Computed values

At the DFT-r2SCAN level, a two-dimensional crystal of monoclinic W2Se3S in No. 8 (thickness of 2 layers) (remark: doubtful) shows an ionisation energy of 4.9 eV. According to DFT (LDA), the (11-20) surface of Ga2AlN3 in P3m1 (9.5 Å film) has an ionisation energy of 6.0 eV. According to PBE+D3(BJ), a two-dimensional crystal of trigonal PtS2 in No. 164 (1-layer) has an ionisation energy of 6.3 eV. According to PBE+D3, the (100) face of orthorhombic In3Al2As5 in No. 44 (slab thickness = 8.4 Å) has an ionisation energy of 5.1 eV. According to DFT-PBEsol, the (010) surface of HfZrO4 in Pmmn (3.6 Å film) has an ionisation energy of 6.1 eV. According to r2SCAN+D4, the (010) face of orthorhombic GaAl2Bi3 in No. 44 (slab thickness = 20.2 Å) has an ionisation energy of 4.3 eV. According to DFT-PBE, a (0001) film of GaAlO3 (about 9 Å thick, with Sc for the outermost Ga) has an ionisation energy of 3.7 eV. According to DFT-PBE, a (110) surface slab of InP (thickness ~13 Å, Sb replacing the outermost P atoms) has an ionisation energy of 4.3 eV. At the DFT (LDA) level, the (11-20) face of rhombohedral MgSnCS in No. 160 (slab thickness = 3.8 Å) shows an ionisation energy of 5.4 eV. According to PBE0@PBE, the (11-20) surface of GaAlSb2 in P3m1 (4.4 Å film) has an ionisation energy of 5.9 eV. At the PBE0@PBE level, the (010) face of orthorhombic SrSnS3 in No. 62 (slab thickness = 3.9 Å) shows an ionisation energy of 7.7 eV. According to DFT-PBEsol, the (100) face of orthorhombic Li2Sr2CTe in No. 31 (slab thickness = 6.2 Å) has an ionisation energy of 3.0 eV. At the PBE+D3(BJ) level, a sheet of SnSSe in P63mc (4 layers) (remark: doubtful) shows an ionisation energy of 6.4 eV. According to PBE0@PBE, the (100) face of tetragonal HfO2 (slab thickness = 7.2 Å) has an ionisation energy of 7.6 eV. According to PBEsol+D3(BJ), the (100) face of orthorhombic Cd3SSeTe in No. 44 (slab thickness = 8.9 Å) has an ionisation energy of 5.5 eV. According to DFT-PBE, a sheet of MoSe2 has an ionisation energy of 5.3 eV.